DFT results

Formula  Case  Theory  Minimum C(molecule)–Ni(surface) distance [angstrom]  Minimum O(molecule)–Al(surface) distance [angstrom]  Minimum C(molecule)–Al(surface) distance [angstrom]  Maximum Mo-C bond elongation upon adsorption [%]  Q_Bader(adsorbate) [e]
bare NiAl(110)  Mo(CO)6 adsorbed, 0.92 nm² cell  r²SCAN+rVV10  1.79  2.03  2.31  10  -1.46